{"formula": "one Y atom on free-standing single-layer 1H-MoS2 with a lone substitutional Nb on one Mo position", "case": "adsorption geometry, 81-atom sheet under periodic boundary conditions", "xc": "r2SCAN+rVV10", "HOMO energy relative to the vacuum level on the atom's side [eV]": -3.97, "lowest unoccupied level relative to vacuum on the atom side [eV]": -3.73}
{"formula": "one Zr atom on suspended single-layer 1H-MoTe2 with two vertically aligned Te vacancies, one per face", "case": "adsorption geometry, 61-atom sheet under periodic boundary conditions", "xc": "r2SCAN+rVV10", "HOMO energy relative to the vacuum level on the atom's side [eV]": -4.68, "lowest unoccupied level relative to vacuum on the atom side [eV]": -3.83}